With HSE06-D3(BJ)//r2SCAN+rVV10, we obtain for the reaction O-H* + HfCp2Me2 → O-Hf(C5H5)2Me* + CH4 (HfCp2Me2 = bis(cyclopentadienyl)dimethylhafnium) at a full inhibitor layer of (dimethylamino)trimethylsilane (bound by SiMe3(NMe2) + H* → SiC3H9* + C2H7N; 2.8 per nm²), less one molecule per cell, on amorphous SiO2 with 4.1 OH/nm² (1.45 nm² of surface per supercell) (remark: not checked against measurements; one patch of a glass that a learned potential made; the slab has a lower form) a transition-state level, with the zero of energy at the separated reactants of 0.29 eV, an activation barrier from the adsorbed state of 1.15 eV, a shift of the transition-state energy by the inhibitor, inhibited less uninhibited surface, each at its best site of 1.13 eV, a ΔEr for forming the adsorbed products from the non-interacting reactants of -1.70 eV and a reaction energy to the fully separated products, referenced to the separated reactants of -1.64 eV.

Calculations on the reaction O-[C2H5]* + MoO2Cl2 → O-MoO2Cl* + [C2H5]Cl at a full inhibitor layer of iodoethane (bound by EtI + H* → C2H5* + HI; 4.5 per nm²) on amorphous Al2O3 with 7.2 OH/nm² (1.11 nm² of surface per supercell) with HSE06-D3(BJ)//r2SCAN+rVV10 (remark: not checked against measurements; from a constrained structure, not a true saddle; one patch of a glass that a learned potential made; the slab has a lower form) yield a transition-state level, with the zero of energy at the separated reactants of 0.70 eV and an activation barrier from the adsorbed state of 1.76 eV.

With r2SCAN+rVV10, we obtain for the reaction Hf(OtBu)4 → Hf(OtBu)3* + OtBu* (Hf(OtBu)4 = tetrakis(tert-butoxo)hafnium) at a full inhibitor layer of butanethiol (bound by BuSH → C4H9S* + ½ H2; 5.7 per nm²) on bare Ru(0001) (1.57 nm² cell) (remark: not checked against measurements; a surface atom is drawn up, over an unknown barrier; from a constrained structure, not a true saddle) a transition-state level, with the zero of energy at the separated reactants of 8.72 eV, an activation barrier from the adsorbed state of 9.50 eV and a shift of the transition-state energy by the inhibitor, inhibited less uninhibited surface, each at its best site of 11.16 eV.

With r2SCAN+rVV10, we obtain for the reaction [C6H6N]* + Ru(EtCp)2 → EtCp* + [C6H6N]Ru(EtCp)* (Ru(EtCp)2 = bis(ethylcyclopentadienyl)ruthenium) at a full inhibitor layer of aniline (bound by aniline → C6H6N* + ½ H2; 4.5 per nm²), less one molecule per cell, on bare TiN(100) slab (1.78 nm² of surface per supercell) (remark: not checked against measurements; a lower path may exist; from a constrained structure, not a true saddle) a transition-state level, with the zero of energy at the separated reactants of 4.18 eV.

Calculations on the reaction [C6H5S]* + MoCl5 → Cl* + [C6H5S]MoCl4 at a full inhibitor layer of benzenethiol (bound by PhSH + NH2* → C6H5S* + NH3; 3.4 per nm²), less one molecule per cell, on amorphous Si3N4 with 4.3 NH2 and 4.3 NH per nm² (1.16 nm² cell) with rev-vdW-DF2//r2SCAN+rVV10 (remark: not checked against measurements; from a constrained structure, not a true saddle; its edge-sharing tetrahedra may be unusually reactive; one patch of a glass that a learned potential made; the slab has a lower form) yield a transition-state level, with the zero of energy at the separated reactants of 0.99 eV and an activation barrier from the adsorbed state of 2.11 eV.

With rev-vdW-DF2//r2SCAN+rVV10, we obtain for the reaction HfCp(OMe)3 → C8H13HfO3* + H* (by C-H scission; HfCp(OMe)3 = (cyclopentadienyl)trimethoxohafnium) at a full inhibitor layer of aniline (bound by aniline → C6H6N* + ½ H2; 2.0 per nm²) on clean W(110) surface (1.48 nm² of surface per supercell) (remark: not checked against measurements) a transition-state level, with the zero of energy at the separated reactants of -0.27 eV, an activation barrier from the adsorbed state of 0.64 eV, a shift of the transition-state energy by the inhibitor, inhibited less uninhibited surface, each at its best site of 2.40 eV and a ΔEr for forming the adsorbed products from the non-interacting reactants of -1.05 eV.

Calculations on the reaction O-H* + MoO2Cl2 → O-MoO2Cl* + HCl at a full inhibitor layer of (dimethylamino)trimethylsilane (bound by SiMe3(NMe2) + H* → SiC3H9* + C2H7N; 2.5 per nm²) on amorphous HfO2 with 6.7 OH/nm² (1.19 nm² of surface per supercell) with optB88-vdW//r2SCAN+rVV10 (remark: not checked against measurements; an unconfirmed saddle; one patch of a glass that a learned potential made) yield a transition-state level, with the zero of energy at the separated reactants of -0.29 eV, an activation barrier from the adsorbed state of 0.80 eV and a shift of the transition-state energy by the inhibitor, inhibited less uninhibited surface, each at its best site of 0.68 eV.

Calculations on the reaction InMe3 → InMe2* + Me* (InMe3 = trimethylindium) at a full inhibitor layer of butanethiol (bound by BuSH → C4H9S* + ½ H2; 5.9 per nm²) on clean Mo(110) surface (1.54 nm² of surface per supercell) with r2SCAN+rVV10 (remark: not checked against measurements; a higher saddle may lie on the way; from a constrained structure, not a true saddle; the inhibitors move aside, over an unknown barrier) yield a transition-state level, with the zero of energy at the separated reactants of 1.56 eV and an activation barrier from the adsorbed state of 2.02 eV.

With RPBE//r2SCAN+rVV10, we obtain for the reaction BuPO3H2 → O2P(OH)Bu* + H* (by O-H scission; BuPO3H2 = butylphosphonic acid) on model ruthenium native oxide, disordered RuO2 on Ru(0001), OH density 3.8 per nm² (1.57 nm² of surface per supercell) (remark: r2SCAN+rVV10 missed its lab check on barriers; a lower path may exist; a structure isn't fully relaxed; its electronic state is in doubt; one patch of a glass that a learned potential made) a transition-state level, with the zero of energy at the separated reactants of 0.41 eV.

Calculations on the reaction HfCp(NMe2)3 → C11H22HfN3* + H* (by C-H scission; HfCp(NMe2)3 = (cyclopentadienyl)tris(dimethylamido)hafnium) at a full inhibitor layer of benzotriazole (bound by benzotriazole → C6H4N3* + ½ H2; 4.7 per nm²), less one molecule per cell, on clean Cu(111) surface (1.48 nm² of surface per supercell) with r2SCAN+rVV10 (remark: not checked against measurements; the inhibitors move aside, over an unknown barrier) yield a transition-state level, with the zero of energy at the separated reactants of 1.47 eV, an activation barrier from the adsorbed state of 2.30 eV and a shift of the transition-state energy by the inhibitor, inhibited less uninhibited surface, each at its best site of 2.11 eV.

With PBE0-D3(BJ) on r2SCAN+rVV10 geometries, we obtain for the reaction Si-CH3 + HCl → Si-Cl + CH4 of one molecule with one Si-CH3 bond in porous organosilicate glass (SiCOH) with two methyl groups to three Si (modelled as Si27C18O45H54) (at one 1.84 Å bond picked for a low transition state, with the attacked Si bonded to O at 1.62, O at 1.62, O at 1.63 and C at 1.84 Å, and the leaving C to 3 H and 1 Si at angles of 111°, 111° and 112° to the bond) (remark: barely checked against measurements; the glass is a bond-switching model; probably about 0.2 eV too low, to judge by coupled cluster on molecules) an E(TS) − E(free molecule) − E(empty glass) of 1.53 eV and a transition-state energy above the molecule's lowest state beside the bond of 1.93 eV.